Computed values

Pd₂GeO₆, 2D sheet; DFT-LDA; electron affinity: 6.46 eV
Mo₂SSe₂Te [#12], 2D sheet, N = 2 layers; DFT-LDA; electron affinity: 4.83 eV
MgHgO2 [C2/c], (001) surface, 10.7 Å film; rSCAN; electron affinity: 3.46 eV
Mg₂GeO₄ (magnesium orthogermanate) [#55], (010)-oriented surface, 9.0 Å thick; LAK; electron affinity: 2.76 eV